DFT results

ordered CsPbBr2.5I0.5 (Cmmm) by GGA-PBEsol => unit cell dimension a 11.77 angstrom, b-axis lattice constant 12.19 angstrom, lattice parameter c 5.849 angstrom, calculated density 4.775 g/cm3, mean nearest-neighbour distance 3.133 angstrom, shortest I nearest-neighbour distance 3.132 angstrom
CuCoErB2 (I-4m2) by GGA-PBEsol => unit cell dimension a 3.536 angstrom, lattice parameter c 8.779 angstrom, calculated density 9.419 g/cm3, mean nearest-neighbour distance 2.160 angstrom
VMoO5 (I4mm) by GGA-PBEsol => unit cell dimension a 5.064 angstrom, lattice parameter c 8.890 angstrom, calculated density 3.305 g/cm3, mean nearest-neighbour distance 1.805 angstrom
Cu2ZnTiSe4 (I-42m), at 4 GPa by r²SCAN => unit cell dimension a 5.546 angstrom, lattice parameter c 10.87 angstrom, calculated density 5.526 g/cm3, mean nearest-neighbour distance 2.375 angstrom, average Ti-site bond length (4 nearest neighbors) 2.395 angstrom
ordered Sn0.25Si0.75O2 (C2/m) by GGA-PBE => unit cell dimension a 8.688 angstrom, b-axis lattice constant 5.717 angstrom, lattice parameter c 4.408 angstrom, calculated density 5.023 g/cm3, mean nearest-neighbour distance 1.822 angstrom, ∠(a, c) of the conventional cell 91.63 deg
Hf2S2SeTe (Pm), -0.5% uniaxial strain along [010] by PBE+D3(BJ) => unit cell dimension a 6.251 angstrom, b-axis lattice constant 3.555 angstrom, lattice parameter c 12.98 angstrom, calculated density 7.227 g/cm3, mean nearest-neighbour distance 2.594 angstrom, shortest Te nearest-neighbour distance 2.836 angstrom
cubic antiperovskite Ba3NAs, -0.5% axial strain in the [111] direction by r²SCAN => unit cell dimension a 5.408 angstrom, calculated density 5.258 g/cm3, mean nearest-neighbour distance 2.927 angstrom, shortest As nearest-neighbour distance 3.816 angstrom, longest As–neighbour distance in the first coordination sphere 3.832 angstrom, average lateral strain 0.130 %
ErHF (F-43m), pressurized to 12 GPa by GGA-PBE => unit cell dimension a 5.262 angstrom, calculated density 8.537 g/cm3, mean nearest-neighbour distance 2.279 angstrom, average Er-site bond length (8 nearest neighbors) 2.279 angstrom